1. Ir3Zn in Imm2: r2SCAN E_form -0.1 eV/atom
2. PdZr15O32 in P1, (-113) surface: r2SCAN (remark: may be polar) specific surface energy 1.2 J/m²
3. Ca2O7Rb2Si2 in P-31m: r²SCAN+rVV10 shear modulus G 57 GPa, tensile modulus 145 GPa
4. PbGd2O2 in I4/mmm: r2SCAN shear modulus G 34 GPa, tensile modulus 85 GPa
5. CaO6ReSr2 in P21/c: r2SCAN E_form -2.8 eV/atom
6. Na2In2GeSe6 in Cc, (110) surface: r²SCAN+rVV10 specific surface energy 0.4 J/m²
7. NdNiAl in P-62m, neutral Ni vacancy, Ni-rich: r2SCAN energy of formation 0.7 eV
8. Cd2O7P2 (110) in C2/m: r2SCAN semilocal electron affinity χ = E_vac − E_C 3.31 eV, E_vac − E_VBM (semilocal DFT) 7.05 eV